formula & space group & case & method & remark & maximum zone-center phonon frequency (no LO-TO splitting) [cm⁻¹] \\
\hline
cubic HfRuCoAl & F-43m, No. 216 & - & DFT (PBEsol) & without LO-TO splitting & 298 \\
trigonal Au2In2Sb & P-3m1, No. 164 & uniaxial strain ∥ [11-20]: -1.5% & hybrid DFT (HSE06) & without LO-TO splitting & 136 \\
orthorhombic Ti3MoRu2 & Cmmm, No. 65 & - & DFT (PBEsol) & without LO-TO splitting & 291 \\
hexagonal LaIr3Rh2 & P6/mmm, No. 191 & - & PET-OMat-S (machine-learned potential) & without LO-TO splitting & 211 \\
Ga2AlBP4 & Amm2 & - & DFT (r2SCAN) & without LO-TO splitting & 611 \\
orthorhombic GaAlAsSb & Pmc2_1, No. 26 & - & DFT (r2SCAN) & without LO-TO splitting & 353 \\
trigonal TaCo2As2 & P-3m1, No. 164 & - & PET-OMat-S (machine-learned potential) & without LO-TO splitting & 299 \\
tetragonal Ag4CuAu3Sb4 & I-42m, No. 121 & - & MACE-MPA-0 (machine-learned potential) & without LO-TO splitting & 133 \\
BeZnSeTe & R3m & - & DFT (r2SCAN) & without LO-TO splitting & 526 \\
orthorhombic TlCuHfSe3 & Cmcm, No. 63 & - & DFT (r2SCAN) & without LO-TO splitting & 212 \\
SrMgZn2 & R-3m & on the lattice of SrMgCu2 & MACE-MPA-0 (machine-learned potential) & without LO-TO splitting & 280 \\
rhombohedral GaAlN2 & R3m, No. 160 & - & DFT (PBEsol) & without LO-TO splitting & 707 \\
orthorhombic Pb3HgS3Te & Pmm2, No. 25 & - & DFT (r2SCAN) & without LO-TO splitting & 206 \\
cubic MnZrF6 & Fm-3m & +1% biaxial strain in the (001) plane, other dimensions held & DFT (r2SCAN) & without LO-TO splitting & 625 \\
CsRbGeCl4 & I4mm & +2% uniaxial strain along [110] & DFT (r2SCAN) & without LO-TO splitting & 210 \\
tetragonal Ba2Mg2P2O & I4/mmm, No. 139 & - & DFT (PBEsol) & without LO-TO splitting & 391 \\
tetragonal BaLaS2F & P4/nmm, No. 129 & - & optPBE-vdW & without LO-TO splitting & 360 \\
Zr3V2Zn & P4/mmm & - & DFT (PBEsol) & not the ground state; doubtful; without LO-TO splitting & 221 \\
trigonal KPbIrH6 & P3m1, No. 156 & - & PET-OMat-S (machine-learned potential) & doubtful: it relaxed to a cell whose proportions differ from the given one's by over 8%; without LO-TO splitting & 2046 \\
rhombohedral In2Al3N2Sb3 & R3m, No. 160 & - & DFT (PBEsol) & without LO-TO splitting & 664 \\
Co2Fe3 & C2/m & -1.2% biaxial strain in the (001) plane & PET-OMat-S (machine-learned potential) & without LO-TO splitting & 298 \\
trigonal B4P3Sb & P3m1, No. 156 & uniaxial strain ∥ [1-100]: -0.5% & DFT (PBEsol) & without LO-TO splitting & 791 \\
cubic VFe2Ga & Fm-3m, No. 225 & - & DFT (PBEsol) & without LO-TO splitting & 305 \\
cubic Mg6Tl2N & Fm-3m, No. 225 & - & DFT (r2SCAN) & without LO-TO splitting & 439 \\